DFT results

Task: estimate the r2SCANh result for Si3P4S12 (I-43d, cubic).
Answer: net moment 0.00 μB per atom

Q: What does r2SCAN+U give for FeSnO2F2 (I41md)?
A: The largest atomic moment is 3.47 μB, the magnetisation is 0.00 T and the lead of parallel spins over the best other order is -2.6 meV per magnetic atom.

Q: What does PBEsol+DMFT at 600 K give for Li3Mn2CAs2 (C2/m) (double counting: following, kelvin: 600)?
A: The magnetic ions' share of the states at the poorer edge of the gap by DMFT, taken as 0 if there is no gap or a wide band sets it is 16 %.

Q: What does r2SCAN+U give for KNiO3 (P63/mmc, hexagonal) (remark: the magnetic order is undecided)?
A: The largest atomic moment is 0.29 μB, the magnetisation is 0.17 T, the size of the spin polarisation at Fermi level is 100 % and the lead of parallel spins over the best other order is 0.0 meV per magnetic atom.

Task: estimate the r2SCAN+rVV10 result for ThS2I2 (C2/m, monoclinic).
Answer: volume 37.0 Å³ per atom

Task: estimate the r2SCAN result for AcMn7O12 (Im-3, cubic).
Answer: energy of formation -2.31 eV per atom

Q: What does r2SCAN+rVV10 give for Ca2AuO2Cl (R-3m)?
A: The net moment is 0.00 μB per atom.

Q: What does r2SCAN give for Sr4Ca5Al8 (P-6m2, hexagonal)?
A: The energy of formation is -0.23 eV per atom.

Q: What does r2SCAN give for MoFeCo4Ga2 (I41/amd, tetragonal)?
A: The largest atomic moment is 3.02 μB, the magnetisation is 0.97 T, the size of the spin polarisation at Fermi level is 97 % and the lead of parallel spins over the best other order is 113 meV per magnetic atom.

Q: What does r2SCAN give for Rb (rubidium) (Fm-3m, cubic)?
A: The net moment is 0.00 μB per atom.

Task: estimate the r2SCAN result for Li3FeF6 (lithium hexafluoroferrate) (C2/m, monoclinic).
Answer: density 3.15 g/cm³ and cohesive energy 4.39 eV/atom

Q: What does r2SCAN give for KCu3S2 (C2/m)?
A: The net moment is 0.00 μB per atom.

Task: estimate the r2SCAN result for Sr2PtHfO6 (I4/m, tetragonal).
Answer: energy of formation -2.70 eV per atom

Q: What does r2SCAN give for Ca3Mg2B14 (I4/mmm, tetragonal) (non-spin-polarized)?
A: The bulk modulus is 118 GPa.

Q: What does r2SCAN give for NaYbSi2O6 (C2/c)?
A: The computed band gap is 1.09 eV.

Task: estimate the r2SCAN+rVV10 result for NiSe2 (nickel diselenide) (Pa-3, cubic) (non-spin-polarized).
Answer: energy of formation -0.28 eV per atom
When NiSe2 (Pa-3) is measured, the formation enthalpy is -108.78 kJ/mol.

Task: estimate the r2SCAN result for NaCr5S8 (P2/m, monoclinic).
Answer: volume 18.5 Å³ per atom

Task: estimate the r2SCAN result for CaS2O6 (R-3, rhombohedral).
Answer: volume 16.6 Å³ per atom

Task: estimate the r2SCAN+rVV10 result for Cs2AgF6 (Cmc21, orthorhombic).
Answer: computed band gap 0.72 eV

Task: estimate the PBE result for Eu3Ge4 (Immm, orthorhombic).
Answer: largest atomic moment 6.77 μB, magnetisation 0.50 T, size of the spin polarisation at Fermi level 16 % and lead of parallel spins over the best other order -6 meV per magnetic atom

Task: estimate the r2SCAN result for Ba2H3PO3(HPO3)2 (P1).
Answer: net moment 0.00 μB per atom

Task: estimate the PBE+U result for CrOCl (chromium(III) oxychloride) (Pmmn, orthorhombic).
Answer: volume 18.5 Å³ per atom

Task: estimate the r2SCAN result for CeMn2SiN (Cmcm, orthorhombic).
Answer: largest atomic moment 2.78 μB, magnetisation 0.00 T, size of the spin polarisation at Fermi level 0.0 % and lead of parallel spins over the best other order -69 meV per magnetic atom

Task: estimate the r2SCAN result for KPt3O6 (Cmmm, orthorhombic).
Answer: density 9.84 g/cm³, cohesive energy 4.29 eV/atom and states at Fermi level 0.147 per eV per atom

Task: estimate the r2SCAN result for Li9Ag3Bi4 (P-43m, cubic).
Answer: energy of formation -0.45 eV per atom

Q: What does r2SCAN+U fit to orders, Monte Carlo give for MgVF6 (P-1, triclinic)?
A: The Curie temperature by the fit to orders is 2 K.

Task: estimate the r2SCAN result for NiPtSe2 (P42/m, tetragonal).
Answer: bulk modulus 119 GPa

Task: estimate the r2SCAN result for Fe5Sc3O12 (P1, triclinic).
Answer: net moment 0.75 μB per atom

Task: estimate the PBE result for CoAlF6 (Fm-3m, cubic).
Answer: density 3.12 g/cm³, energy above competing phases 52 meV/atom and cohesive energy 4.52 eV/atom

Q: What does r2SCAN+rVV10 give for spinel Li2MnCl4?
A: The net moment is 0.00 μB per atom.

Task: estimate the r2SCAN+U result for LiBeMoO3 (P63mc).
Answer: net moment 0.00 μB per atom

Q: What does r2SCAN+rVV10 give for Sb2Te3Se (P-1, triclinic)?
A: The energy of formation is -0.12 eV per atom.